Q: What does MEAM (force field) give for rhombohedral CoMn (R-3m) (remark: not the ground state)?
A: The energy per atom referenced to the CsCl-type structure is 3.88 meV atom⁻¹.

Q: What does RPA@r²SCAN give for CsCl-type RuV (relaxed from P4/mmm)?
A: The energy per atom referenced to the CsCl-type structure is -0.13 meV atom⁻¹.